Relaxed structures from a DFT study of W on Si's site at the Si core of the basal 30° Shockley partial in SiC (P63mc)

They can include metastable forms and reference structures, such as a clean host or a free molecule. Learned potentials proposed many of the starting structures, and made any amorphous part.

The defect in the dipole's cell (C448Si447W, charge -1, net moment 1 μB), relaxed in r2SCAN:
896
Lattice="19.1785 -20.1684 -0.681 18.2296 20.1684 0.7312 0 0 12.3107" pbc="T T T"
C 20.701 -0.313 0.018
Si 11.867 0.263 0.047
Si 17.144 0.31 0.035
Si 20.816 -2.201 0.138
C 15.392 -0.331 0.09
C 17.273 -17.957 0.185
Si 20.835 -17.334 0.19
C 20.889 -15.443 0.245
C 20.894 -5.356 0.245
Si 19.104 -4.73 0.231
C 19.048 -2.835 0.162
C 24.412 -2.83 0.193
Si 15.49 -2.22 0.195
Si 26.192 -2.16 0.234
C 15.555 -15.433 0.281
Si 19.113 -14.81 0.255
C 19.142 -12.914 0.288
C 24.502 -12.93 0.312
Si 15.585 -12.288 0.323
Si 20.925 -12.291 0.289
C 15.594 -10.402 0.324
C 20.932 -10.4 0.302
Si 17.369 -9.772 0.301
Si 22.713 -9.765 0.323
C 17.362 -7.879 0.285
C 22.705 -7.866 0.318
Si 15.582 -7.261 0.299
Si 20.918 -7.245 0.285
C 15.561 -5.376 0.273
Si 13.781 -4.757 0.312
Si 24.463 -4.709 0.283
C 13.74 -2.863 0.277
Si 10.248 -2.32 0.337
C 13.809 -12.899 0.363
C 10.258 -10.389 0.427
C 26.288 -10.408 0.384
Si 12.037 -9.775 0.375
Si 28.07 -9.771 0.45
C 12.033 -7.892 0.356
Si 10.253 -7.287 0.417
Si 26.283 -7.216 0.394
C 10.248 -5.414 0.421
C 26.276 -5.309 0.364
C 28.066 -7.862 0.476
Si 8.478 -4.787 0.495
Si 29.892 -4.707 0.546
C 8.485 -2.908 0.534
C 31.673 -5.357 0.593
C 29.937 -2.822 0.605
Si 4.997 -2.223 0.648
Si 8.666 0.246 0.591
C 3.219 -2.846 0.662
Si 31.739 -2.177 0.683
C 5.074 -0.329 0.746
C 31.859 -0.282 0.829
Si 3.325 0.311 0.773
Si 35.419 0.321 0.831
Si 30.079 0.391 0.903
C 3.426 2.201 0.87
Si 7.05 2.785 0.936
C 8.847 2.113 0.988
C 30.243 2.284 1.022
Si 33.739 2.844 0.955
C 7.09 4.683 0.994
Si 5.303 5.336 0.962
Si 7.112 7.858 1.039
Si 28.489 2.932 1.141
Si 10.698 5.295 1.122
Si 32.018 5.376 1.067
C 10.69 7.208 1.123
C 28.5 4.827 1.176
Si 26.722 5.414 1.246
C 26.711 7.298 1.234
Si 12.473 7.851 1.205
Si 28.49 7.902 1.175
C 12.465 9.75 1.215
Si 24.927 10.397 1.228
C 24.928 12.279 1.223
Si 12.472 12.92 1.246
C 24.992 2.246 1.317
C 12.497 4.681 1.259
C 23.18 4.752 1.326
Si 16.078 5.348 1.329
Si 21.405 5.37 1.346
C 16.052 7.244 1.284
C 21.383 7.264 1.311
Si 17.828 7.874 1.305
Si 23.154 7.895 1.286
C 17.818 9.764 1.292
C 23.149 9.776 1.267
Si 14.249 10.388 1.26
Si 19.597 10.397 1.292
C 14.254 12.287 1.279
C 19.603 12.291 1.298
Si 17.827 12.914 1.306
Si 23.158 12.906 1.269
C 17.852 14.803 1.336
C 23.173 14.79 1.299
Si 16.079 15.439 1.334
Si 21.409 15.429 1.334
C 14.339 2.188 1.425
C 19.703 2.214 1.434
Si 12.524 2.784 1.355
Si 17.918 2.835 1.431
Si 23.224 2.859 1.378
C 17.864 4.725 1.361
C 16.131 17.333 1.394
Si 17.92 17.963 1.412
Si 19.804 0.317 1.542
Si 25.07 0.326 1.474
C 18.004 19.858 1.49
C 18.054 -0.323 1.579
C 23.316 -0.299 1.553
Si 14.451 0.297 1.603
C 19.933 -17.96 1.715
Si 18.168 -17.329 1.732
C 16.391 -2.847 1.734
C 21.721 -2.827 1.702
Si 18.148 -2.211 1.689
Si 23.495 -2.183 1.697
C 12.661 -0.353 1.695
C 18.218 -15.439 1.788
Si 16.447 -14.805 1.819
Si 21.793 -14.817 1.794
C 21.819 -12.918 1.826
Si 18.252 -12.29 1.832
Si 23.606 -12.296 1.849
C 18.261 -10.402 1.839
Si 20.039 -9.769 1.838
C 14.695 -7.88 1.847
C 20.03 -7.874 1.826
Si 18.248 -7.253 1.817
C 18.224 -5.366 1.782
C 23.576 -5.346 1.826
Si 16.441 -4.74 1.794
Si 21.779 -4.72 1.779
C 27.195 -2.745 1.837
Si 12.827 -2.235 1.808
C 16.473 -12.911 1.852
Si 12.926 -12.274 1.914
C 12.929 -10.395 1.906
C 23.609 -10.4 1.869
Si 14.703 -9.771 1.866
Si 25.393 -9.763 1.914
C 25.386 -7.855 1.922
Si 12.913 -7.267 1.883
Si 23.595 -7.236 1.864
C 12.893 -5.38 1.867
Si 11.113 -4.76 1.944
Si 27.184 -4.663 1.914
Si 9.365 -9.776 1.974
C 9.362 -7.899 1.962
Si 7.589 -7.278 2.022
Si 28.963 -7.229 2.033
C 7.597 -5.402 2.044
C 11.066 -2.833 1.95
C 28.971 -5.33 2.052
Si 5.838 -4.752 2.103
Si 7.664 -2.261 2.116
Si 29.034 -2.154 2.134
Si 32.578 -4.719 2.153
C 5.875 -2.858 2.161
C 32.63 -2.823 2.217
Si 2.346 -2.21 2.212
C 7.826 -0.369 2.194
Si 27.595 0.537 2.234
Si 34.426 -2.199 2.258
C 2.421 -0.315 2.289
Si 0.667 0.318 2.31
Si 6.025 0.285 2.275
C 29.244 -0.298 2.445
C 34.518 -0.305 2.357
Si 32.75 0.332 2.385
C 6.126 2.173 2.442
Si 4.344 2.818 2.426
C 32.855 2.222 2.493
C 4.395 4.711 2.485
Si 9.781 2.725 2.619
Si 31.106 2.877 2.559
C 9.791 4.643 2.624
C 31.135 4.765 2.619
Si 8.001 5.307 2.558
C 8.008 7.218 2.584
C 27.614 2.353 2.705
Si 29.373 5.42 2.695
C 29.381 7.302 2.708
Si 9.793 7.847 2.652
C 9.787 9.751 2.679
Si 11.569 10.39 2.744
Si 25.856 2.908 2.824
C 25.827 4.788 2.8
Si 13.396 5.327 2.8
Si 24.058 5.392 2.847
C 13.375 7.228 2.76
C 24.044 7.281 2.822
Si 15.155 7.864 2.811
Si 20.494 7.882 2.847
Si 25.82 7.899 2.778
C 15.144 9.757 2.806
C 20.486 9.769 2.83
C 25.815 9.776 2.759
Si 16.925 10.393 2.828
Si 22.262 10.4 2.81
C 11.569 12.295 2.77
C 16.931 12.29 2.84
C 22.267 12.289 2.81
Si 15.151 12.915 2.828
Si 20.495 12.913 2.838
C 11.606 2.134 2.897
C 22.35 2.228 2.939
C 15.19 4.712 2.869
C 20.525 4.735 2.897
Si 18.746 5.359 2.892
C 18.72 7.254 2.851
C 15.177 14.807 2.858
C 20.516 14.8 2.867
Si 18.748 15.435 2.884
C 18.795 17.328 2.94
C 26.045 -0.255 3.028
C 17.035 2.205 2.979
Si 15.239 2.822 2.952
Si 20.576 2.845 2.958
C 15.401 -0.335 3.134
C 20.686 -0.313 3.106
Si 17.148 0.309 3.093
Si 22.434 0.331 3.063
C 19.044 -2.836 3.244
Si 20.81 -2.2 3.22
C 17.276 -17.956 3.262
Si 20.837 -17.334 3.266
C 20.89 -15.443 3.322
Si 19.115 -14.81 3.332
C 15.562 -5.376 3.347
C 20.893 -5.357 3.325
Si 19.103 -4.73 3.311
C 13.741 -2.868 3.334
C 24.439 -2.796 3.269
Si 15.49 -2.224 3.26
Si 26.227 -2.114 3.293
Si 11.791 0.253 3.296
C 15.558 -15.431 3.359
C 13.812 -12.897 3.442
C 19.143 -12.914 3.365
C 24.5 -12.927 3.39
Si 15.588 -12.286 3.399
Si 20.926 -12.291 3.367
C 15.595 -10.401 3.399
C 20.932 -10.401 3.379
Si 17.37 -9.772 3.378
Si 22.713 -9.766 3.402
C 12.033 -7.892 3.433
C 17.362 -7.879 3.361
C 22.703 -7.868 3.398
Si 15.583 -7.261 3.376
Si 20.917 -7.246 3.364
C 26.277 -5.31 3.442
Si 13.782 -4.759 3.385
Si 24.475 -4.693 3.36
C 10.256 -10.387 3.506
C 26.287 -10.408 3.462
Si 12.037 -9.774 3.451
Si 28.07 -9.771 3.528
Si 10.252 -7.288 3.485
Si 26.282 -7.216 3.472
C 10.247 -5.416 3.492
C 28.065 -7.862 3.554
Si 8.475 -4.792 3.584
Si 29.89 -4.7 3.621
C 8.473 -2.918 3.645
Si 10.228 -2.318 3.597
C 31.671 -5.353 3.669
C 3.22 -2.846 3.733
C 29.932 -2.807 3.683
Si 4.999 -2.223 3.717
Si 31.74 -2.185 3.762
C 5.084 -0.328 3.789
Si 3.33 0.31 3.83
Si 8.593 0.261 3.84
C 31.849 -0.292 3.917
Si 35.421 0.321 3.904
C 3.43 2.2 3.944
Si 30.083 0.359 3.982
Si 7.036 2.801 4.021
Si 33.743 2.846 4.031
Si 5.3 5.341 4.04
C 8.812 2.136 4.085
C 30.208 2.247 4.098
C 7.082 4.693 4.073
Si 32.022 5.381 4.145
Si 7.111 7.858 4.117
C 10.217 -0.508 4.159
Si 28.469 2.917 4.218
C 28.488 4.8 4.244
Si 10.7 5.295 4.196
C 10.691 7.208 4.199
C 12.503 4.686 4.33
Si 26.715 5.409 4.318
C 26.711 7.293 4.31
Si 12.473 7.85 4.283
Si 28.489 7.906 4.25
C 12.465 9.75 4.292
C 23.15 9.775 4.343
Si 14.248 10.388 4.338
Si 24.927 10.397 4.304
C 24.929 12.281 4.299
Si 12.471 12.922 4.322
Si 23.158 12.907 4.344
C 24.993 2.258 4.396
Si 12.537 2.794 4.426
C 17.863 4.724 4.439
C 23.181 4.752 4.403
Si 16.076 5.346 4.407
Si 21.406 5.37 4.422
C 16.052 7.243 4.362
C 21.384 7.264 4.388
Si 17.828 7.874 4.383
Si 23.156 7.893 4.362
C 17.818 9.763 4.369
Si 19.597 10.397 4.37
C 14.253 12.289 4.357
C 19.603 12.291 4.376
Si 17.827 12.914 4.384
C 17.852 14.803 4.414
C 23.174 14.791 4.372
Si 16.08 15.438 4.411
Si 21.409 15.43 4.409
Si 25.111 0.363 4.511
C 14.356 2.19 4.497
C 19.7 2.214 4.513
Si 17.914 2.833 4.51
Si 23.224 2.861 4.453
C 16.133 17.333 4.469
Si 17.921 17.963 4.489
C 23.354 -0.29 4.604
Si 19.791 0.318 4.624
C 18.005 19.858 4.567
C 18.034 -0.321 4.662
Si 14.535 0.296 4.665
C 19.938 -17.961 4.792
Si 18.171 -17.33 4.809
C 16.379 -2.843 4.814
C 21.728 -2.822 4.777
Si 18.14 -2.21 4.769
Si 23.503 -2.174 4.769
C 12.845 -0.368 4.752
C 18.22 -15.439 4.866
Si 16.45 -14.804 4.896
Si 21.79 -14.813 4.872
C 16.474 -12.91 4.93
C 21.818 -12.916 4.904
Si 18.253 -12.29 4.91
Si 23.606 -12.296 4.928
C 18.26 -10.401 4.916
C 23.61 -10.4 4.947
Si 14.708 -9.777 4.943
Si 20.039 -9.769 4.916
C 14.705 -7.893 4.924
C 20.029 -7.873 4.904
Si 18.246 -7.253 4.895
Si 23.596 -7.232 4.939
C 12.927 -5.419 4.945
C 18.22 -5.365 4.861
C 23.579 -5.339 4.899
Si 16.435 -4.738 4.873
Si 21.782 -4.717 4.856
C 27.194 -2.736 4.907
Si 12.872 -2.262 4.882
Si 12.926 -12.273 4.989
C 12.929 -10.394 4.983
Si 25.393 -9.763 4.992
C 9.364 -7.89 5.04
C 25.386 -7.853 5
Si 12.93 -7.287 4.961
Si 11.153 -4.839 5.018
Si 27.185 -4.659 4.986
C 11.166 -3.009 5.02
Si 9.365 -9.771 5.052
Si 7.587 -7.28 5.101
Si 28.963 -7.228 5.109
C 7.589 -5.406 5.124
C 28.971 -5.327 5.126
Si 5.828 -4.758 5.182
Si 32.581 -4.723 5.229
C 5.843 -2.871 5.241
Si 7.601 -2.253 5.197
Si 29.02 -2.146 5.212
C 32.637 -2.829 5.291
Si 2.354 -2.21 5.289
Si 34.432 -2.201 5.333
C 7.614 -0.359 5.294
C 2.441 -0.315 5.364
C 34.528 -0.306 5.428
Si 0.678 0.317 5.385
Si 5.928 0.301 5.366
C 29.159 -0.26 5.503
Si 32.77 0.332 5.451
C 6.101 2.187 5.522
Si 4.334 2.83 5.506
C 32.852 2.223 5.563
Si 31.098 2.867 5.628
C 4.389 4.718 5.563
Si 8.003 5.308 5.635
Si 9.8 2.738 5.686
C 9.797 4.65 5.701
C 31.132 4.757 5.687
C 8.008 7.219 5.662
Si 9.793 7.846 5.729
C 27.591 2.369 5.777
Si 29.374 5.419 5.758
C 13.374 7.226 5.839
C 29.38 7.298 5.777
C 9.787 9.75 5.756
C 25.816 9.778 5.836
Si 11.569 10.39 5.821
C 11.569 12.296 5.847
C 10.243 -0.517 5.899
Si 25.837 2.923 5.902
C 15.188 4.711 5.949
C 25.823 4.796 5.88
Si 13.393 5.324 5.881
Si 24.054 5.396 5.925
C 18.721 7.254 5.928
C 24.043 7.283 5.9
Si 15.154 7.863 5.888
Si 20.495 7.882 5.925
Si 25.82 7.901 5.854
C 15.143 9.756 5.883
C 20.486 9.769 5.907
Si 16.925 10.392 5.906
Si 22.263 10.4 5.887
C 16.932 12.289 5.918
C 22.268 12.29 5.888
Si 15.152 12.914 5.905
Si 20.496 12.913 5.915
C 15.179 14.805 5.934
C 20.518 14.801 5.945
C 11.637 2.152 5.956
C 22.357 2.228 6.015
Si 15.235 2.821 6.033
Si 20.578 2.844 6.035
C 20.528 4.734 5.974
Si 18.747 5.358 5.969
Si 18.75 15.435 5.961
C 18.799 17.33 6.017
C 25.944 -0.288 6.066
Si 22.455 0.333 6.126
Si 27.589 0.551 6.143
C 17.032 2.205 6.061
C 15.391 -0.331 6.246
C 20.701 -0.312 6.175
Si 11.867 0.263 6.203
Si 17.142 0.31 6.191
C 17.276 -17.956 6.337
Si 20.836 -17.334 6.345
C 19.048 -2.835 6.318
C 24.429 -2.803 6.349
Si 20.816 -2.2 6.295
C 15.558 -15.431 6.433
C 20.889 -15.443 6.401
Si 19.115 -14.81 6.411
C 19.143 -12.914 6.443
Si 20.926 -12.291 6.445
C 17.362 -7.879 6.44
Si 20.918 -7.245 6.441
C 15.561 -5.376 6.428
C 20.894 -5.355 6.401
Si 19.104 -4.729 6.387
Si 24.471 -4.697 6.438
C 13.739 -2.863 6.432
Si 15.489 -2.22 6.351
Si 26.208 -2.138 6.363
C 13.81 -12.899 6.517
C 24.502 -12.93 6.468
Si 15.587 -12.287 6.477
C 15.594 -10.402 6.479
C 20.933 -10.4 6.457
C 26.288 -10.408 6.54
Si 12.037 -9.774 6.53
Si 17.37 -9.772 6.457
Si 22.714 -9.764 6.479
C 12.033 -7.891 6.511
C 22.705 -7.864 6.475
Si 15.582 -7.261 6.454
Si 26.283 -7.213 6.549
C 26.278 -5.304 6.519
Si 13.781 -4.757 6.468
Si 10.248 -2.32 6.492
C 10.257 -10.388 6.581
Si 28.07 -9.771 6.605
C 28.065 -7.862 6.63
Si 10.252 -7.287 6.572
C 10.248 -5.414 6.577
C 31.673 -5.354 6.746
Si 8.478 -4.786 6.65
Si 29.893 -4.701 6.692
C 8.485 -2.908 6.689
C 29.941 -2.805 6.747
Si 8.666 0.246 6.746
C 3.219 -2.846 6.817
Si 4.997 -2.223 6.803
Si 31.754 -2.192 6.833
C 5.074 -0.329 6.901
Si 3.325 0.311 6.928
C 31.888 -0.297 6.974
Si 30.147 0.346 7.04
Si 35.428 0.322 6.978
C 3.427 2.201 7.025
C 8.847 2.113 7.144
Si 7.05 2.785 7.091
Si 33.744 2.848 7.104
C 7.09 4.682 7.149
Si 5.303 5.336 7.117
C 30.21 2.246 7.169
Si 32.022 5.377 7.218
Si 7.112 7.858 7.195
Si 28.484 2.97 7.289
C 28.496 4.829 7.316
Si 10.698 5.295 7.277
C 10.69 7.208 7.278
Si 28.49 7.906 7.325
C 12.497 4.682 7.414
Si 26.714 5.416 7.397
C 16.052 7.244 7.439
C 26.711 7.297 7.388
Si 12.473 7.851 7.36
Si 23.156 7.893 7.441
C 12.465 9.75 7.37
C 17.818 9.763 7.447
C 23.15 9.775 7.421
Si 14.249 10.388 7.415
Si 19.597 10.397 7.447
Si 24.927 10.397 7.383
C 14.253 12.288 7.434
C 24.928 12.279 7.378
Si 12.471 12.921 7.4
Si 23.158 12.906 7.424
C 24.998 2.25 7.478
Si 12.524 2.784 7.51
Si 23.224 2.861 7.534
C 17.864 4.725 7.516
C 23.183 4.752 7.482
Si 16.078 5.348 7.484
Si 21.406 5.37 7.501
C 21.384 7.263 7.466
Si 17.829 7.874 7.46
C 19.603 12.291 7.453
Si 17.827 12.914 7.461
C 17.853 14.803 7.49
C 23.173 14.79 7.454
Si 16.081 15.437 7.488
Si 21.409 15.429 7.49
C 16.135 17.332 7.545
Si 25.075 0.35 7.61
C 14.339 2.188 7.58
C 19.702 2.214 7.588
Si 17.917 2.835 7.586
Si 17.923 17.963 7.565
C 18.009 19.858 7.641
C 18.053 -0.323 7.734
C 23.34 -0.298 7.695
Si 19.803 0.318 7.697
Si 18.148 -2.211 7.845
Si 14.45 0.297 7.758
C 19.934 -17.96 7.87
Si 18.169 -17.33 7.887
C 18.218 -15.44 7.943
Si 21.793 -14.817 7.949
C 18.223 -5.366 7.938
Si 16.44 -4.74 7.949
Si 21.781 -4.718 7.935
C 16.39 -2.847 7.89
C 21.727 -2.824 7.856
Si 23.502 -2.182 7.855
C 12.66 -0.353 7.851
Si 16.448 -14.805 7.974
C 16.474 -12.911 8.007
C 21.82 -12.918 7.982
Si 18.253 -12.29 7.987
Si 23.607 -12.296 8.004
C 18.261 -10.402 7.994
C 23.61 -10.4 8.024
Si 14.704 -9.77 8.021
Si 20.039 -9.769 7.993
C 14.695 -7.879 8.002
C 20.029 -7.873 7.981
Si 12.913 -7.267 8.039
Si 18.247 -7.253 7.973
Si 23.597 -7.232 8.018
C 12.893 -5.38 8.023
C 23.58 -5.338 7.979
C 27.208 -2.725 7.983
Si 12.827 -2.235 7.964
Si 12.928 -12.271 8.066
C 12.93 -10.393 8.06
Si 9.365 -9.776 8.13
Si 25.393 -9.762 8.069
C 9.362 -7.899 8.117
C 25.387 -7.852 8.077
Si 11.113 -4.76 8.099
Si 27.19 -4.656 8.063
C 11.065 -2.833 8.106
Si 7.589 -7.278 8.177
Si 28.964 -7.229 8.185
C 7.597 -5.402 8.2
C 28.974 -5.328 8.199
Si 5.837 -4.752 8.259
Si 32.582 -4.725 8.308
C 5.875 -2.858 8.316
Si 7.664 -2.261 8.271
Si 29.057 -2.164 8.288
C 7.826 -0.369 8.349
C 32.639 -2.83 8.369
Si 2.346 -2.21 8.367
Si 34.435 -2.201 8.411
C 2.421 -0.315 8.444
Si 6.025 0.285 8.43
C 34.541 -0.307 8.502
Si 0.667 0.318 8.465
Si 32.788 0.332 8.529
Si 27.648 0.547 8.512
C 29.294 -0.298 8.58
C 6.126 2.172 8.598
C 32.857 2.223 8.636
Si 4.344 2.818 8.582
C 4.395 4.711 8.64
Si 31.103 2.867 8.708
Si 8.001 5.307 8.713
C 8.008 7.218 8.739
Si 9.781 2.725 8.774
C 9.791 4.643 8.78
C 31.133 4.757 8.761
Si 29.38 5.43 8.841
Si 9.793 7.847 8.807
C 9.787 9.751 8.834
C 27.627 2.371 8.851
C 13.375 7.228 8.915
C 29.382 7.306 8.854
Si 25.82 7.901 8.934
C 25.816 9.777 8.914
Si 11.569 10.39 8.899
C 11.57 12.296 8.924
Si 25.855 2.912 8.988
C 15.19 4.712 9.024
C 25.831 4.789 8.957
Si 13.396 5.327 8.955
Si 18.746 5.359 9.047
Si 24.057 5.393 9.005
C 18.721 7.254 9.006
C 24.044 7.281 8.978
Si 15.155 7.864 8.966
Si 20.494 7.882 9.002
C 15.144 9.756 8.961
C 20.486 9.769 8.985
Si 16.926 10.392 8.983
Si 22.263 10.4 8.965
C 16.932 12.289 8.995
C 22.267 12.289 8.965
Si 15.153 12.914 8.983
Si 20.495 12.913 8.993
C 15.18 14.805 9.012
C 20.516 14.8 9.023
Si 18.748 15.435 9.039
C 11.606 2.134 9.052
C 17.035 2.205 9.134
C 22.351 2.229 9.091
Si 15.239 2.822 9.108
Si 20.575 2.845 9.113
C 20.526 4.735 9.052
C 18.795 17.329 9.096
C 26.062 -0.251 9.161
Si 17.148 0.309 9.248
Si 22.441 0.334 9.213
C 15.401 -0.335 9.289
C 20.692 -0.313 9.253
C 17.275 -17.957 9.416
Si 20.836 -17.335 9.422
C 19.046 -2.835 9.398
C 24.448 -2.789 9.426
Si 15.49 -2.224 9.416
Si 20.813 -2.2 9.375
C 15.556 -15.432 9.511
C 20.889 -15.444 9.478
Si 19.114 -14.811 9.488
C 19.142 -12.915 9.521
C 24.5 -12.927 9.545
Si 20.925 -12.292 9.522
C 20.932 -10.401 9.535
Si 17.37 -9.772 9.534
C 17.362 -7.879 9.516
Si 15.583 -7.261 9.532
Si 20.918 -7.246 9.519
C 15.562 -5.376 9.503
C 20.893 -5.356 9.479
Si 13.782 -4.759 9.54
Si 19.103 -4.729 9.466
Si 24.478 -4.69 9.516
C 13.741 -2.868 9.489
Si 26.24 -2.118 9.455
Si 11.791 0.253 9.451
C 13.81 -12.898 9.593
Si 15.586 -12.287 9.554
C 15.594 -10.402 9.554
C 26.288 -10.408 9.617
Si 12.037 -9.774 9.607
Si 22.713 -9.766 9.556
C 12.033 -7.892 9.589
C 22.704 -7.868 9.551
Si 10.252 -7.288 9.641
Si 26.284 -7.213 9.626
C 10.247 -5.417 9.647
C 26.282 -5.304 9.594
C 10.257 -10.388 9.66
Si 28.07 -9.771 9.682
C 28.066 -7.861 9.707
Si 8.475 -4.792 9.739
C 31.677 -5.36 9.824
Si 29.896 -4.716 9.769
C 8.473 -2.918 9.8
C 29.949 -2.833 9.821
Si 10.228 -2.318 9.753
C 3.22 -2.846 9.889
Si 4.998 -2.223 9.872
Si 31.758 -2.189 9.913
C 5.083 -0.328 9.945
C 31.914 -0.296 10.047
Si 3.329 0.31 9.986
Si 8.593 0.261 9.995
Si 30.17 0.343 10.099
Si 35.424 0.32 10.063
C 3.429 2.2 10.1
C 8.812 2.136 10.24
Si 7.036 2.801 10.176
Si 33.744 2.845 10.184
C 7.082 4.693 10.229
Si 5.3 5.341 10.196
C 10.217 -0.508 10.315
C 30.221 2.244 10.25
Si 32.02 5.379 10.297
Si 7.111 7.858 10.272
Si 28.491 2.96 10.356
C 28.502 4.83 10.386
Si 10.7 5.295 10.351
C 10.691 7.209 10.354
Si 12.473 7.85 10.438
Si 28.491 7.905 10.406
C 12.465 9.75 10.447
C 24.99 2.259 10.549
C 12.503 4.686 10.485
Si 26.717 5.415 10.476
C 16.052 7.243 10.517
C 21.383 7.264 10.543
C 26.712 7.297 10.465
Si 17.828 7.874 10.538
Si 23.155 7.895 10.518
C 17.818 9.763 10.525
C 23.149 9.776 10.498
Si 14.249 10.387 10.493
Si 19.597 10.397 10.525
Si 24.927 10.398 10.46
C 14.255 12.286 10.512
C 19.603 12.291 10.531
C 24.929 12.281 10.454
Si 12.474 12.918 10.478
Si 17.827 12.914 10.539
Si 23.158 12.907 10.5
C 23.173 14.791 10.527
Si 12.537 2.794 10.582
Si 23.222 2.861 10.608
C 17.863 4.723 10.594
C 23.18 4.754 10.559
Si 16.076 5.346 10.562
Si 21.405 5.371 10.578
C 17.852 14.803 10.569
Si 16.079 15.438 10.567
Si 21.409 15.43 10.565
C 16.132 17.333 10.626
Si 17.921 17.963 10.645
C 23.348 -0.288 10.75
Si 25.12 0.359 10.682
C 14.356 2.19 10.652
C 19.7 2.214 10.667
Si 17.915 2.833 10.664
C 18.006 19.858 10.724
C 18.037 -0.321 10.815
Si 14.536 0.296 10.82
Si 19.796 0.317 10.776
C 19.936 -17.961 10.948
C 21.73 -2.822 10.929
Si 18.142 -2.21 10.923
Si 23.508 -2.173 10.929
C 12.846 -0.368 10.907
Si 18.168 -17.331 10.966
C 18.218 -15.44 11.022
Si 21.789 -14.813 11.028
C 18.22 -5.365 11.016
C 23.578 -5.345 11.049
Si 16.436 -4.738 11.028
Si 21.783 -4.717 11.01
C 16.38 -2.843 10.968
Si 12.873 -2.262 11.037
Si 16.446 -14.806 11.053
C 16.472 -12.911 11.085
C 21.818 -12.916 11.059
Si 12.925 -12.274 11.145
Si 18.252 -12.291 11.065
Si 23.606 -12.296 11.083
C 12.93 -10.394 11.138
C 18.26 -10.402 11.072
C 23.61 -10.4 11.102
Si 14.708 -9.777 11.099
Si 20.038 -9.769 11.071
Si 25.394 -9.763 11.146
C 14.706 -7.893 11.08
C 20.029 -7.874 11.059
Si 12.93 -7.287 11.116
Si 18.246 -7.253 11.05
Si 23.596 -7.235 11.092
C 12.927 -5.419 11.1
Si 27.187 -4.662 11.145
C 27.202 -2.735 11.073
Si 9.366 -9.773 11.209
C 9.364 -7.891 11.195
C 25.387 -7.853 11.153
Si 11.153 -4.839 11.173
C 11.166 -3.009 11.175
Si 7.588 -7.28 11.256
Si 28.964 -7.229 11.265
C 7.589 -5.406 11.28
C 28.974 -5.33 11.281
Si 5.828 -4.758 11.337
Si 32.579 -4.723 11.388
C 5.843 -2.871 11.396
Si 7.601 -2.253 11.353
Si 2.353 -2.21 11.445
Si 29.058 -2.19 11.352
C 7.614 -0.359 11.449
C 32.633 -2.827 11.452
Si 34.429 -2.2 11.493
C 2.439 -0.315 11.521
Si 0.675 0.316 11.544
Si 5.928 0.301 11.521
C 29.358 -0.368 11.574
C 34.529 -0.306 11.59
Si 32.77 0.331 11.621
C 6.101 2.187 11.678
C 32.859 2.223 11.716
Si 4.333 2.83 11.662
C 4.389 4.718 11.718
Si 9.8 2.738 11.842
Si 31.109 2.874 11.792
C 31.133 4.763 11.839
Si 8.003 5.308 11.79
C 8.008 7.219 11.817
C 27.604 2.507 11.912
C 9.797 4.65 11.857
Si 29.373 5.418 11.927
C 29.38 7.3 11.935
Si 9.793 7.846 11.885
C 9.787 9.751 11.911
C 25.816 4.813 12.036
Si 13.393 5.324 12.036
C 13.374 7.226 11.994
Si 15.154 7.863 12.044
Si 25.82 7.901 12.012
C 15.144 9.755 12.039
C 25.817 9.779 11.992
Si 11.57 10.39 11.977
Si 22.263 10.401 12.042
C 11.57 12.295 12.002
C 22.268 12.291 12.043
C 10.243 -0.517 12.054
W 27.654 0.512 12.114
C 11.637 2.152 12.112
Si 25.829 2.943 12.055
C 15.189 4.711 12.105
C 20.527 4.735 12.129
Si 18.747 5.358 12.125
Si 24.049 5.404 12.082
C 18.721 7.254 12.084
C 24.04 7.288 12.056
Si 20.495 7.882 12.08
C 20.486 9.769 12.063
Si 16.925 10.392 12.061
C 16.932 12.289 12.073
Si 15.152 12.914 12.061
Si 20.495 12.914 12.071
C 15.178 14.806 12.091
C 20.518 14.801 12.1
Si 18.749 15.435 12.117
C 17.033 2.205 12.216
C 22.355 2.228 12.169
Si 15.235 2.821 12.188
Si 20.579 2.844 12.19
C 18.798 17.33 12.174
C 25.829 -0.362 12.262
Si 22.455 0.332 12.284
